Calculated properties

Task: estimate the isotropic Eliashberg theory in PBEsol result for Ba2ZnGeSi2 (Imm2).
Answer: superconducting T_c within the isotropic approximation to Eliashberg theory 1.8 K

Task: estimate the isotropic Eliashberg theory in PBEsol result for PdPt2 (P63/mmc).
Answer: superconducting T_c within the isotropic approximation to Eliashberg theory 0.5 K

Q: What does isotropic Eliashberg theory in PBEsol give for rhombohedral Pd3Pb2Se2 (R-3m)?
A: The superconducting T_c within the isotropic approximation to Eliashberg theory is 1.9 K.

Q: What does isotropic Eliashberg theory in r²SCAN give for cubic NaPtH3 (Pm-3m)?
A: The superconducting T_c within the isotropic approximation to Eliashberg theory is 0.0 K.

Q: What does isotropic Eliashberg theory in PBEsol give for SrCaAl2Ge2 (P-6m2)?
A: The superconducting T_c within the isotropic approximation to Eliashberg theory is 0.6 K.

Task: estimate the isotropic Eliashberg theory in PBEsol result for L1₀-ordered AgAu.
Answer: superconducting T_c within the isotropic approximation to Eliashberg theory 0.0 K

Task: estimate the isotropic Eliashberg theory in PBEsol result for LiZrSiAs (P4/nmm).
Answer: superconducting T_c within the isotropic approximation to Eliashberg theory 0.0 K

Task: estimate the isotropic Eliashberg theory in PBEsol result for Sr6GaGe (P-6).
Answer: superconducting T_c within the isotropic approximation to Eliashberg theory 0.0 K

Task: estimate the isotropic Eliashberg theory in PBEsol result for ThAu2 (P6/mmm).
Answer: superconducting T_c within the isotropic approximation to Eliashberg theory 0.0 K

Q: What does isotropic Eliashberg theory in PBEsol give for tetragonal CaGa2Al2 (I4/mmm)?
A: The superconducting T_c within the isotropic approximation to Eliashberg theory is 0.6 K.

Task: estimate the isotropic Eliashberg theory in PBEsol result for Nb4C3H (Pm-3m).
Answer: superconducting T_c within the isotropic approximation to Eliashberg theory 4.6 K

Q: What does isotropic Eliashberg theory in PBEsol give for BaPd (P63/mmc)?
A: The superconducting T_c within the isotropic approximation to Eliashberg theory is 0.0 K.